{"formula": "Ta2MoCo9", "sg": "P-3m1, trigonal", "xc": "AM05", "density of states within about 0.4 eV of the Fermi level [states/eV per atom]": 1.002}
{"formula": "Sc2NiGa", "sg": "P4/mmm, tetragonal", "case": "neutral Va_Ni defect, 32-atom supercell", "xc": "HISS", "density of states within about 0.4 eV of the Fermi level [states/eV per atom]": 0.386}
{"formula": "Ti3Ir2CuGaAl2", "sg": "Amm2, orthorhombic", "case": "neutral Ga_Al defect, 27-atom supercell", "xc": "HSE06", "density of states within about 0.4 eV of the Fermi level [states/eV per atom]": 0.345}
{"formula": "VNiSi", "sg": "Pnma, orthorhombic", "xc": "r²SCAN", "density of states within about 0.4 eV of the Fermi level [states/eV per atom]": 0.731}
{"formula": "Mo6PtAg", "sg": "Pm-3, cubic", "case": "neutral Ag_Pt defect, 32-atom supercell", "xc": "WC", "density of states within about 0.4 eV of the Fermi level [states/eV per atom]": 0.897}
{"formula": "RhPdCu6", "sg": "P4/mmm", "case": "neutral Rh-on-Cu antisite (next to 8 Cu, 2 Pd and 2 Rh), 32-atom cell", "xc": "OFR2", "density of states within about 0.4 eV of the Fermi level [states/eV per atom]": 0.745}
{"formula": "Ba3Bi4O12", "sg": "Im-3, cubic", "case": "neutral O_i defect, 38-atom supercell", "xc": "PBEsol", "density of states within about 0.4 eV of the Fermi level [states/eV per atom]": 0.096}
{"formula": "LaAuGa2", "sg": "R-3m", "xc": "HSE06", "density of states within about 0.4 eV of the Fermi level [states/eV per atom]": 0.372}
{"formula": "MgRh2Si", "sg": "Fm-3m, cubic", "xc": "HSE06", "density of states within about 0.4 eV of the Fermi level [states/eV per atom]": 0.218}
{"formula": "ordered Sc4PTe0.5Se0.5S2", "sg": "C2/m, monoclinic", "xc": "SOGGA", "density of states within about 0.4 eV of the Fermi level [states/eV per atom]": 0.470}
{"formula": "Sc4Ru3Si", "sg": "P4/mmm, tetragonal", "xc": "LDA", "density of states within about 0.4 eV of the Fermi level [states/eV per atom]": 0.553}
{"formula": "La2Pt8P", "sg": "Cm, monoclinic", "xc": "r²SCAN", "density of states within about 0.4 eV of the Fermi level [states/eV per atom]": 0.425}